[r2SCAN+rVV10] La8 S1 Sb3 Te4 in R3̄m: color coordinate L* = 58, a* (CIELAB colour) = 0.00, color parameter b* = -5, C* value in CIELAB color space = 5
[r²SCAN] intermetallic HfTi₂Ga₄ in I4/mmm: color coordinate L* = 75, a* (CIELAB colour) = 2, color parameter b* = 0.00, C* value in CIELAB color space = 2
[r²SCAN] intermetallic LaIn₈ in I4/mmm: color coordinate L* = 93, a* (CIELAB colour) = -1, color parameter b* = 1, C* value in CIELAB color space = 1
[r²SCAN] Hf₆CoSb₂ (hafnium cobalt antimonide) in P6̄2m: color coordinate L* = 76, a* (CIELAB colour) = -1, color parameter b* = 2, C* value in CIELAB color space = 2
[r²SCAN] intermetallic Hf₂TaPd in P4/mmm: color coordinate L* = 83, a* (CIELAB colour) = -2, color parameter b* = 9, C* value in CIELAB color space = 9
[r2SCAN+rVV10] intermetallic BaIn₂Bi in Cmcm: color coordinate L* = 76, a* (CIELAB colour) = -3, color parameter b* = -4, C* value in CIELAB color space = 5
[r2SCAN+rVV10] Ge1 Rh1 Se4 in C2/m: color coordinate L* = 75, a* (CIELAB colour) = 0.00, color parameter b* = -1, C* value in CIELAB color space = 1
[r²SCAN] Sr4Tl2N in I41/amd: color coordinate L* = 75, a* (CIELAB colour) = 2, color parameter b* = 4, C* value in CIELAB color space = 4
[r2SCAN+rVV10] intermetallic Au₄GaBi₅ in C2/m: color coordinate L* = 88, a* (CIELAB colour) = 0.00, color parameter b* = 4, C* value in CIELAB color space = 4
[r²SCAN] intermetallic CaMg₁₁Pd in C2/m: color coordinate L* = 91, a* (CIELAB colour) = 0.00, color parameter b* = 1, C* value in CIELAB color space = 1
[r²SCAN] Ge1 N1 Zr3 in Cmcm: color coordinate L* = 74, a* (CIELAB colour) = 1, color parameter b* = 2, C* value in CIELAB color space = 2
[r²SCAN] La₂Ni₄PtSb₃ (lanthanum nickel platinum antimonide) in P4̄m2: color coordinate L* = 73, a* (CIELAB colour) = 0.00, color parameter b* = 7, C* value in CIELAB color space = 7